Formula & Space group & Method & Energy of formation [eV per atom] \\
\hline
Sr5Ca4MgTe10 & R3m & r2SCAN & -1.85 \\
Cs2SrSnO3 & P21/m & r2SCAN & -1.95 \\
LiIn$_{2}$GeAs & R3m & r2SCAN+rVV10 & -0.32 \\
Cs2GeCl4 & Pnma & r2SCAN+rVV10 & -1.80 \\